Simulation summary

According to r²SCAN+rVV10, ZrCl₄ adsorbate on Si–CH₃-functionalized α-cristobalite SiO₂(101) (Si–CH₃: 4.9 nm⁻²) (coverage 0.61 × 10¹⁴ cm⁻², molecular state) (remark: not checked against measurements) has an adsorption energy (negative if bound) of -0.32 eV.

At the r²SCAN+rVV10 level, acetic acid adsorbed on Si(111), with one H on each top Si atom (coverage 0.87 × 10¹⁴ cm⁻², molecular state) (remark: not checked against measurements; at best metastable, as a reacted form is lower in r2SCAN+rVV10) shows an adsorption energy (negative if bound) of -0.23 eV.

At the rev-vdW-DF2//r²SCAN+rVV10 level, Ti(OMe)4 adsorbed on hydroxylated α-Al2O3(0001), with 15.3 bridging OH per nm² (coverage 0.73 × 10¹⁴ cm⁻², molecular state) (remark: not checked against measurements; counts from the monomer, though the vapour can be largely dimers) shows an adsorption energy (negative if bound) of -1.18 eV.

At the HSE06-D3//r²SCAN+rVV10 level, tBuNH2 adsorbed on fluorinated monoclinic HfO2(-111), with 18.3 F per nm² (coverage 0.76 per nm², intact) (remark: not checked against measurements; the surface is metastable, as it has a lower form; a bond of the surface opens) shows an adsorption energy (negative if bound) of -1.54 eV.